Computed values

compound, space group, method, volume [Å3/atom]
Sr2HoReO6, Fm-3m, DFT (r2SCAN), 14.0
Fe3O2F4, C2/m, r2SCAN+U, 11.4